amorphous Ge21In15Te64 was studied in r²SCAN+rVV10 (remark: a learned potential made the glass; its conductivities tend to be high), where its Cahill-Pohl lower limit to the thermal conductivity at 300 K equals 0.27 W/m·K, its high-temperature limit of the Cahill-Pohl minimum thermal conductivity equals 0.27 W/m·K, its longitudinal acoustic (LA) sound velocity v$_{LA}$ equals 2.45 km s⁻¹ and its transverse sound velocity equals 1.34 km s⁻¹.

Within r²SCAN+rVV10, Te$_{19.4}$O$_{63.9}$B$_{16.7}$ glass (remark: a learned potential made the glass) is found to have a Cahill-Pohl lower limit to the thermal conductivity at 300 K of 0.71 W/m·K, a high-temperature limit of the Cahill-Pohl minimum thermal conductivity of 0.75 W/m·K, a longitudinal acoustic (LA) sound velocity v$_{LA}$ of 3.59 km s⁻¹ and a transverse sound velocity of 2.05 km s⁻¹.

Within r²SCAN+rVV10, tantalum bismuth zinc titanium oxide glass (Bi/(Ta+Bi+Zn+Ti) = 0.25, Zn/(Ta+Bi+Zn+Ti) = 0.09, Ti/(Ta+Bi+Zn+Ti) = 0.08) (remark: a learned potential made the glass) is found to have a Cahill-Pohl lower limit to the thermal conductivity at 300 K of 0.65 W/m·K, a high-temperature limit of the Cahill-Pohl minimum thermal conductivity of 0.68 W/m·K, a longitudinal acoustic (LA) sound velocity v$_{LA}$ of 3.46 km s⁻¹ and a transverse sound velocity of 1.88 km s⁻¹.

Within r²SCAN+rVV10, La-Al-O glass (cation ratio La:Al = 56:44) (remark: a learned potential made the glass) is found to have a Cahill-Pohl lower limit to the thermal conductivity at 300 K of 0.84 W/m·K, a high-temperature limit of the Cahill-Pohl minimum thermal conductivity of 0.93 W/m·K, a longitudinal acoustic (LA) sound velocity v$_{LA}$ of 4.98 km s⁻¹ and a transverse sound velocity of 2.52 km s⁻¹.

S-Si-Ag glass (26 at.% Si and 16 at.% Ag, balance S) was studied in r²SCAN+rVV10 (remark: a learned potential made the glass; its conductivities tend to be high), where its Cahill-Pohl lower limit to the thermal conductivity at 300 K equals 0.50 W/m·K, its high-temperature limit of the Cahill-Pohl minimum thermal conductivity equals 0.52 W/m·K, its longitudinal acoustic (LA) sound velocity v$_{LA}$ equals 3.66 km s⁻¹ and its transverse sound velocity equals 1.91 km s⁻¹.

Al-B-O glass (cation ratio Al:B = 54:46) was studied in r²SCAN+rVV10 (remark: a learned potential made the glass), where its Cahill-Pohl lower limit to the thermal conductivity at 300 K equals 1.3 W/m·K, its high-temperature limit of the Cahill-Pohl minimum thermal conductivity equals 1.6 W/m·K, its longitudinal acoustic (LA) sound velocity v$_{LA}$ equals 6.74 km s⁻¹ and its transverse sound velocity equals 3.79 km s⁻¹.

Within r²SCAN+rVV10, tantalum barium zirconium germanium oxide glass (Ba/(Ta+Ba+Zr+Ge) = 0.15, Zr/(Ta+Ba+Zr+Ge) = 0.13, Ge/(Ta+Ba+Zr+Ge) = 0.1) (remark: a learned potential made the glass) is found to have a Cahill-Pohl lower limit to the thermal conductivity at 300 K of 0.75 W/m·K, a high-temperature limit of the Cahill-Pohl minimum thermal conductivity of 0.80 W/m·K, a longitudinal acoustic (LA) sound velocity v$_{LA}$ of 4.06 km s⁻¹ and a transverse sound velocity of 2.19 km s⁻¹.

Within r²SCAN+rVV10, Se-In-Sb glass (18 at.% In and 6 at.% Sb, balance Se) (remark: a learned potential made the glass; its conductivities tend to be high) is found to have a Cahill-Pohl lower limit to the thermal conductivity at 300 K of 0.29 W/m·K, a high-temperature limit of the Cahill-Pohl minimum thermal conductivity of 0.30 W/m·K, a longitudinal acoustic (LA) sound velocity v$_{LA}$ of 2.42 km s⁻¹ and a transverse sound velocity of 1.32 km s⁻¹.

zirconium tantalum oxide glass (Zr$_{0.91}$Ta$_{0.09}$O$_{2.045}$) was studied in r²SCAN+rVV10 (remark: a learned potential made the glass), where its Cahill-Pohl lower limit to the thermal conductivity at 300 K equals 1.1 W/m·K, its high-temperature limit of the Cahill-Pohl minimum thermal conductivity equals 1.2 W/m·K, its longitudinal acoustic (LA) sound velocity v$_{LA}$ equals 5.82 km s⁻¹ and its transverse sound velocity equals 2.99 km s⁻¹.

HfAlON glass (27 at.% Hf, 11.6 at.% Al, 41.8 at.% O and 19.7 at.% N) was studied in r²SCAN+rVV10 (remark: a learned potential made the glass), where its Cahill-Pohl lower limit to the thermal conductivity at 300 K equals 1.0 W/m·K, its high-temperature limit of the Cahill-Pohl minimum thermal conductivity equals 1.1 W/m·K, its longitudinal acoustic (LA) sound velocity v$_{LA}$ equals 5.29 km s⁻¹ and its transverse sound velocity equals 2.76 km s⁻¹.

HfLaSrON glass (23.4 at.% Hf, 12.7 at.% La, 3.6 at.% Sr, 42.2 at.% O and 18.1 at.% N) was studied in r²SCAN+rVV10 (remark: a learned potential made the glass), where its Cahill-Pohl lower limit to the thermal conductivity at 300 K equals 0.75 W/m·K, its high-temperature limit of the Cahill-Pohl minimum thermal conductivity equals 0.82 W/m·K, its longitudinal acoustic (LA) sound velocity v$_{LA}$ equals 4.44 km s⁻¹ and its transverse sound velocity equals 2.27 km s⁻¹.

Within r²SCAN+rVV10, silicon strontium aluminum oxide glass (Si$_{0.86}$Sr$_{0.08}$Al$_{0.06}$O$_{1.89}$) (remark: a learned potential made the glass; the cells have voids) is found to have a Cahill-Pohl lower limit to the thermal conductivity at 300 K of 1.0 W/m·K, a high-temperature limit of the Cahill-Pohl minimum thermal conductivity of 1.1 W/m·K, a longitudinal acoustic (LA) sound velocity v$_{LA}$ of 5.53 km s⁻¹ and a transverse sound velocity of 3.29 km s⁻¹.

Within r²SCAN+rVV10, Se-Sb-Ag-Ge glass (25 at.% Sb, 7 at.% Ag and 7 at.% Ge, balance Se) (remark: a learned potential made the glass; its conductivities tend to be high) is found to have a Cahill-Pohl lower limit to the thermal conductivity at 300 K of 0.27 W/m·K, a high-temperature limit of the Cahill-Pohl minimum thermal conductivity of 0.27 W/m·K, a longitudinal acoustic (LA) sound velocity v$_{LA}$ of 2.31 km s⁻¹ and a transverse sound velocity of 1.18 km s⁻¹.

Within r²SCAN+rVV10, ZTO glass (Zn:Sn = 74:26) (remark: a learned potential made the glass) is found to have a Cahill-Pohl lower limit to the thermal conductivity at 300 K of 0.97 W/m·K, a high-temperature limit of the Cahill-Pohl minimum thermal conductivity of 1.1 W/m·K, a longitudinal acoustic (LA) sound velocity v$_{LA}$ of 5.18 km s⁻¹ and a transverse sound velocity of 2.58 km s⁻¹.

Within r²SCAN+rVV10, amorphous Hf57Sr43 oxide (remark: a learned potential made the glass) is found to have a Cahill-Pohl lower limit to the thermal conductivity at 300 K of 0.76 W/m·K, a high-temperature limit of the Cahill-Pohl minimum thermal conductivity of 0.82 W/m·K, a longitudinal acoustic (LA) sound velocity v$_{LA}$ of 4.32 km s⁻¹ and a transverse sound velocity of 2.28 km s⁻¹.

amorphous La64Mg29Si7 oxide was studied in r²SCAN+rVV10 (remark: a learned potential made the glass), where its Cahill-Pohl lower limit to the thermal conductivity at 300 K equals 0.78 W/m·K, its high-temperature limit of the Cahill-Pohl minimum thermal conductivity equals 0.85 W/m·K, its longitudinal acoustic (LA) sound velocity v$_{LA}$ equals 4.75 km s⁻¹ and its transverse sound velocity equals 2.35 km s⁻¹.

Within r²SCAN+rVV10, SiMgON glass (29.6 at.% Si, 11.5 at.% Mg, 35.3 at.% O and 23.6 at.% N) (remark: a learned potential made the glass) is found to have a Cahill-Pohl lower limit to the thermal conductivity at 300 K of 1.4 W/m·K, a high-temperature limit of the Cahill-Pohl minimum thermal conductivity of 1.8 W/m·K, a longitudinal acoustic (LA) sound velocity v$_{LA}$ of 7.72 km s⁻¹ and a transverse sound velocity of 4.41 km s⁻¹.

Within r²SCAN+rVV10, amorphous H40Si37B18C5 (mass density 2.195 g cm⁻³) (remark: a learned potential made the glass; the alloy has partly unmixed) is found to have a Cahill-Pohl lower limit to the thermal conductivity at 300 K of 1.5 W/m·K, a high-temperature limit of the Cahill-Pohl minimum thermal conductivity of 2.0 W/m·K, a longitudinal acoustic (LA) sound velocity v$_{LA}$ of 7.99 km s⁻¹ and a transverse sound velocity of 4.34 km s⁻¹.

amorphous Si79Al21 oxide was studied in r²SCAN+rVV10 (remark: a learned potential made the glass), where its Cahill-Pohl lower limit to the thermal conductivity at 300 K equals 1.1 W/m·K, its high-temperature limit of the Cahill-Pohl minimum thermal conductivity equals 1.2 W/m·K, its longitudinal acoustic (LA) sound velocity v$_{LA}$ equals 5.96 km s⁻¹ and its transverse sound velocity equals 3.52 km s⁻¹.

Within r²SCAN+rVV10, amorphous Sn31Zn30Si24Ga15 oxide (remark: a learned potential made the glass) is found to have a Cahill-Pohl lower limit to the thermal conductivity at 300 K of 0.99 W/m·K, a high-temperature limit of the Cahill-Pohl minimum thermal conductivity of 1.1 W/m·K, a longitudinal acoustic (LA) sound velocity v$_{LA}$ of 5.30 km s⁻¹ and a transverse sound velocity of 2.77 km s⁻¹.

amorphous Sb8As6Te86 was studied in r²SCAN+rVV10 (remark: a learned potential made the glass; its conductivities tend to be high), where its Cahill-Pohl lower limit to the thermal conductivity at 300 K equals 0.22 W/m·K, its high-temperature limit of the Cahill-Pohl minimum thermal conductivity equals 0.23 W/m·K, its longitudinal acoustic (LA) sound velocity v$_{LA}$ equals 2.14 km s⁻¹ and its transverse sound velocity equals 1.14 km s⁻¹.

amorphous Zn73Hf20Ga7 oxide was studied in r²SCAN+rVV10 (remark: a learned potential made the glass), where its Cahill-Pohl lower limit to the thermal conductivity at 300 K equals 0.88 W/m·K, its high-temperature limit of the Cahill-Pohl minimum thermal conductivity equals 0.98 W/m·K, its longitudinal acoustic (LA) sound velocity v$_{LA}$ equals 4.78 km s⁻¹ and its transverse sound velocity equals 2.38 km s⁻¹.

Se-Ge-Sb glass (23 at.% Ge and 18 at.% Sb, balance Se) was studied in r²SCAN+rVV10 (remark: a learned potential made the glass; its conductivities tend to be high), where its Cahill-Pohl lower limit to the thermal conductivity at 300 K equals 0.29 W/m·K, its high-temperature limit of the Cahill-Pohl minimum thermal conductivity equals 0.29 W/m·K, its longitudinal acoustic (LA) sound velocity v$_{LA}$ equals 2.38 km s⁻¹ and its transverse sound velocity equals 1.32 km s⁻¹.

Within r²SCAN+rVV10, amorphous In20Te80 (remark: a learned potential made the glass; its conductivities tend to be high) is found to have a Cahill-Pohl lower limit to the thermal conductivity at 300 K of 0.24 W/m·K, a high-temperature limit of the Cahill-Pohl minimum thermal conductivity of 0.24 W/m·K, a longitudinal acoustic (LA) sound velocity v$_{LA}$ of 2.26 km s⁻¹ and a transverse sound velocity of 1.21 km s⁻¹.

Within r²SCAN+rVV10, tantalum bismuth titanium barium oxide glass (Bi/(Ta+Bi+Ti+Ba) = 0.19, Ti/(Ta+Bi+Ti+Ba) = 0.16, Ba/(Ta+Bi+Ti+Ba) = 0.07) (remark: a learned potential made the glass) is found to have a Cahill-Pohl lower limit to the thermal conductivity at 300 K of 0.70 W/m·K, a high-temperature limit of the Cahill-Pohl minimum thermal conductivity of 0.75 W/m·K, a longitudinal acoustic (LA) sound velocity v$_{LA}$ of 3.81 km s⁻¹ and a transverse sound velocity of 2.04 km s⁻¹.

Within r²SCAN+rVV10, Te-Se-Ge glass (38 at.% Se and 18 at.% Ge, balance Te) (remark: a learned potential made the glass; its conductivities tend to be high) is found to have a Cahill-Pohl lower limit to the thermal conductivity at 300 K of 0.24 W/m·K, a high-temperature limit of the Cahill-Pohl minimum thermal conductivity of 0.24 W/m·K, a longitudinal acoustic (LA) sound velocity v$_{LA}$ of 2.16 km s⁻¹ and a transverse sound velocity of 1.16 km s⁻¹.

Within r²SCAN+rVV10, HZO glass (Hf:Zr = 53:47) (remark: a learned potential made the glass) is found to have a Cahill-Pohl lower limit to the thermal conductivity at 300 K of 0.98 W/m·K, a high-temperature limit of the Cahill-Pohl minimum thermal conductivity of 1.1 W/m·K, a longitudinal acoustic (LA) sound velocity v$_{LA}$ of 5.27 km s⁻¹ and a transverse sound velocity of 2.67 km s⁻¹.

Within r²SCAN+rVV10, titanium bismuth oxide glass (Ti$_{0.9}$Bi$_{0.1}$O$_{1.95}$) (remark: a learned potential made the glass) is found to have a Cahill-Pohl lower limit to the thermal conductivity at 300 K of 1.1 W/m·K, a high-temperature limit of the Cahill-Pohl minimum thermal conductivity of 1.3 W/m·K, a longitudinal acoustic (LA) sound velocity v$_{LA}$ of 5.84 km s⁻¹ and a transverse sound velocity of 3.03 km s⁻¹.

Te-Ge-In glass (17 at.% Ge and 12 at.% In, balance Te) was studied in r²SCAN+rVV10 (remark: a learned potential made the glass; its conductivities tend to be high), where its Cahill-Pohl lower limit to the thermal conductivity at 300 K equals 0.24 W/m·K, its high-temperature limit of the Cahill-Pohl minimum thermal conductivity equals 0.25 W/m·K, its longitudinal acoustic (LA) sound velocity v$_{LA}$ equals 2.28 km s⁻¹ and its transverse sound velocity equals 1.22 km s⁻¹.

Within r²SCAN+rVV10, zirconium lead barium oxide glass (Pb/(Zr+Pb+Ba) = 0.37, Ba/(Zr+Pb+Ba) = 0.05) (remark: a learned potential made the glass) is found to have a Cahill-Pohl lower limit to the thermal conductivity at 300 K of 0.62 W/m·K, a high-temperature limit of the Cahill-Pohl minimum thermal conductivity of 0.66 W/m·K, a longitudinal acoustic (LA) sound velocity v$_{LA}$ of 3.73 km s⁻¹ and a transverse sound velocity of 1.92 km s⁻¹.

Within r²SCAN+rVV10, silicon potassium magnesium oxide glass (K/(Si+K+Mg) = 0.3, Mg/(Si+K+Mg) = 0.09) (remark: a learned potential made the glass; the cells have voids) is found to have a Cahill-Pohl lower limit to the thermal conductivity at 300 K of 0.83 W/m·K, a high-temperature limit of the Cahill-Pohl minimum thermal conductivity of 0.91 W/m·K, a longitudinal acoustic (LA) sound velocity v$_{LA}$ of 4.82 km s⁻¹ and a transverse sound velocity of 2.78 km s⁻¹.

Within r²SCAN+rVV10, silicon magnesium oxide glass (Si$_{0.86}$Mg$_{0.14}$O$_{1.86}$) (remark: a learned potential made the glass) is found to have a Cahill-Pohl lower limit to the thermal conductivity at 300 K of 1.0 W/m·K, a high-temperature limit of the Cahill-Pohl minimum thermal conductivity of 1.2 W/m·K, a longitudinal acoustic (LA) sound velocity v$_{LA}$ of 5.77 km s⁻¹ and a transverse sound velocity of 3.48 km s⁻¹.